formula, symmetry, system, method, remark, ¹¹⁹Sn isotropic hyperfine parameter [MHz], ¹¹⁹Sn dipolar hyperfine coupling T (A∥ = a_iso + 2T) [MHz]
rutile SnO2, P42/mnm, "Rh on Sn's site, charge 0, spin 1/2, about D2h symmetry, nucleus: Sn with 6 O at 2.06 to 2.07 Å, 3.18 Å from the atom with the most spin, mean of 2 alike", r2SCAN on HSE06 geometries, the isotropic part lacks core polarization, 65.7, -0.51
cubic Y2O3, Ia-3, "Sn at the Y position (SnY), charge 0, spin 1/2, on the Y site with 6 O at a mean 2.28 Å, about S6 symmetry, nucleus: Sn with 6 O at 2.27 to 2.28 Å, part of the defect and with the most spin", r2SCAN on HSE06 geometries, this charge is never the stable one; the isotropic part lacks core polarization, -23794, -8.46
HfSiO4, I41/amd, "Sn on Hf's site, charge +1, spin 1/2, about C1 symmetry, nucleus: Sn with 7 O at 2.04 to 2.22 Å, part of the defect, 2.81 Å from the atom with the most spin", PBEsol on HSE06 geometries, the isotropic part lacks core polarization, 21.8, 1.29
GaN, -, "Sn–Fe defect pair (SnGa–FeGa), charge +1, spin 5/2, about Cs symmetry, nucleus: Sn with 4 N at 2.03 to 2.04 Å, part of the defect, 3.24 Å from the atom with the most spin", PBEsol on HSE06 geometries, the isotropic part lacks core polarization, -35.6, -2.72
diamond (C), -, "Sn–Be defect pair (SnC–BeC), charge +1, spin 1/2, about Cs symmetry, nucleus: Sn with 6 C at 1.97 to 2.28 Å and 1 Be at 2.08 Å, part of the defect, 2.0 Å from the atom with the most spin", r2SCAN on HSE06 geometries, the isotropic part lacks core polarization, 667, -66.1
m-HfO2, -, "N–Sn defect pair (N_i–Sn_Hf), charge +2, spin 1/2, about C1 symmetry, nucleus: Sn with 6 O at 2.03 to 2.29 Å, part of the defect, 3.3 Å from the atom with the most spin", PBEsol on HSE06 geometries, the isotropic part lacks core polarization, -158, -6.63